Calculated properties

Task: estimate the PBEsol result for CrNi5 [Cmmm].
Answer: longitudinal sound velocity vl (polycrystalline) 6.461 km s⁻¹, isotropic aggregate VS 3.488 km s⁻¹ and Debye temperature from elastic constants 529.9 K

Q: What does r2SCAN give for Ir4Sb3AsTe4 [Cm]?
A: The longitudinal sound velocity vl (polycrystalline) is 4.720 km s⁻¹, the isotropic aggregate VS is 2.726 km s⁻¹ and the Debye temperature from elastic constants is 318.7 K.

Task: estimate the PET-OMat-S (machine-learned potential) result for Sr2TiGeO6 [Fm-3m].
Answer: longitudinal sound velocity vl (polycrystalline) 7.526 km s⁻¹, isotropic aggregate VS 4.424 km s⁻¹ and Debye temperature from elastic constants 640.7 K

Q: What does PBEsol give for MgZn2Se3 [Cm]?
A: The longitudinal sound velocity vl (polycrystalline) is 4.352 km s⁻¹, the isotropic aggregate VS is 2.179 km s⁻¹ and the Debye temperature from elastic constants is 253.8 K.

Q: What does GFN1-xTB (tight binding) give for TiIr7 [Fm-3m]?
A: The longitudinal sound velocity vl (polycrystalline) is 4.374 km s⁻¹, the isotropic aggregate VS is 2.627 km s⁻¹ and the Debye temperature from elastic constants is 351.1 K.

Q: What does PET-OMat-S (machine-learned potential) give for Sc4Pd3PtBi4 [P-43m]?
A: The longitudinal sound velocity vl (polycrystalline) is 3.882 km s⁻¹, the isotropic aggregate VS is 2.083 km s⁻¹ and the Debye temperature from elastic constants is 243.1 K.

Task: estimate the PBEsol result for CoCuAg8 [Cmmm] (remark: not the ground state).
Answer: longitudinal sound velocity vl (polycrystalline) 4.176 km s⁻¹, isotropic aggregate VS 1.992 km s⁻¹ and Debye temperature from elastic constants 267.3 K

Task: estimate the MACE-MPA-0 (machine-learned potential) result for Sc3AlO [Pm-3m].
Answer: longitudinal sound velocity vl (polycrystalline) 7.095 km s⁻¹, isotropic aggregate VS 4.269 km s⁻¹ and Debye temperature from elastic constants 546.8 K